The reaction SiH2I2(g) → SiH2I* + I* (dissociative adsorption) at two bonded surface atoms (bare Ge and bare Ge) on H-covered Ge(110) surface, apart from the reacting sites (surface supercell of 1.36 nm²) was studied in r2SCAN+rVV10, where its TS distance between the Si and Ge atoms that become bonded equals 2.87 Å, its TS distance between the I and Ge atoms that become bonded equals 2.79 Å, its d(Si–I) at the TS (bond cleaved) equals 2.59 Å and its lower limit of the transition-state imaginary frequency equals 49 cm-1.
The reaction SiH3Cl(g) → SiH2Cl* + H* (dissociative adsorption) at the two atoms of one dimer (bare Ge and bare Ge) on otherwise hydrogen-terminated Si(001) 2x1 surface (surface supercell of 2.36 nm²) was studied in r2SCAN+rVV10, where its TS distance between the Si and Ge atoms that become bonded equals 2.63 Å, its TS distance between the H and Ge atoms that become bonded equals 1.66 Å, its d(Si–H) at the TS (bond cleaved) equals 1.76 Å and its lower limit of the transition-state imaginary frequency equals 133 cm-1.